First-principles data

compound & space group & case & expt. & method & remark & ΔH$_f$ [eV atom⁻¹] \\
\hline
CrPSe$_4$ & #12 & - & - & BEEF-vdW & doubtful: it includes the strain energy of another functional's geometry & -0.2 \\
Mn$_2$SSe$_2$ & #166 & - & - & LDA & doubtful: it includes the strain energy of another functional's geometry & -0.4 \\
ScIr$_2$Co & #123 & - & - & SevenNet-l3i5 (machine-learned potential) & - & -0.4 \\
Ba2FeTaO6 & Fm-3m & P4/mmm order with 100% unlike pairs & - & mBEEF & not the ground state; doubtful: it includes the strain energy of another functional's geometry & -2.9 \\
SnGeO$_3$ & #63 & - & - & optB88-vdW & doubtful: it relaxed to a cell whose proportions differ from the given one's by over 8% & -1.5 \\
K$_3$AlF$_6$ & #139 & - & K3AlF6 (I41/a): formation enthalpy -3358.1 kJ/mol, or -3.4804 eV/atom & LDA & doubtful: it includes the strain energy of another functional's geometry & -3.3 \\
InAl$_6$BN$_8$ & #156 & - & - & SCAN & doubtful: it includes the strain energy of another functional's geometry & -1.2 \\
Ti$_2$MnNi$_2$CoAl$_2$ & #115 & - & - & PBEsol & - & -0.6 \\
LiHfIrSn & F-43m & - & - & HSE06 & - & -0.9 \\
NaInAs & P-1 & - & - & PET-OMAD-S (machine-learned potential) & - & -0.3 \\
Ba2Ir2Al7Cd & P2/m & - & - & PET-MAD-S 1.6 (machine-learned potential) & - & -0.5 \\
V2SnS4Se2 & P3m1 & - & - & rMS-RPBEl & doubtful: it includes the strain energy of another functional's geometry & -0.4 \\
Pb$_4$ZnS$_3$Se$_2$ & #107 & - & - & r2SCAN & - & -0.6 \\
Mg$_3$ZnHg$_2$S$_4$Se$_2$ & #1 & - & - & PET-OMAD-S (machine-learned potential) & - & -0.9 \\
CdZnSe$_2$ & #33 & - & - & PBEsol & - & -0.6 \\
zinc blende HgS & - & - & formation enthalpy -53.55 kJ/mol, or -0.2775 eV/atom (black, 298.15 K) & r2SCAN-L & - & -0.2 \\
Si$_2$Ge$_3$C & #8 & - & - & AM05 & doubtful: it includes the strain energy of another functional's geometry & 0.2 \\
TiMo$_4$Cu & #216 & - & - & r2SCAN & - & 0.4 \\
In$_2$AlGa$_5$P$_6$As$_2$ & #6 & - & - & PBEsol & - & -0.3 \\
PtIr$_4$Al$_5$ & #83 & - & - & PBEsol & - & -0.9 \\
Pd$_3$Au$_2$Ga$_2$ & #12 & - & - & HSE06 & - & -0.5 \\
IrNiCu$_3$Al$_5$ & #99 & - & - & RPA@PBEsol & doubtful: it includes the strain energy of another functional's geometry & -0.4 \\
LuHgPb & P63/mmc & - & - & OFR2 & doubtful: it includes the strain energy of another functional's geometry & -0.2 \\
PbZnSSe & #166 & - & - & PBEsol & - & -0.5 \\
Hf$_3$V$_3$GeSi$_2$ & #189 & - & - & PBEsol & - & -0.6 \\
WHf2S4Se2 & P3m1 & - & - & r2SCAN & doubtful: it includes the strain energy of another functional's geometry & -1.2 \\
Y$_2$Ag$_2$HfZrS$_8$ & #12 & - & - & r2SCAN & - & -1.7 \\
WSSe & P3m1 & P3m1 order with 20% unlike pairs & - & PET-MAD-S 1.6+D3(BJ) (machine-learned potential) & - & -0.8 \\
In$_6$P$_4$SbAs & #21 & - & - & PBEsol+D3(BJ) & doubtful: it includes the strain energy of another functional's geometry & -0.1 \\
GeMn$_2$F$_6$ & #162 & - & - & HSE06 & - & -2.6 \\
Hf4Se3S & C2 & - & - & optB88-vdW & doubtful: it includes the strain energy of another functional's geometry & -1.3 \\
Ti$_2$MnAu$_2$CoAl$_2$ & #115 & - & - & LDA & doubtful: it includes the strain energy of another functional's geometry & -0.4 \\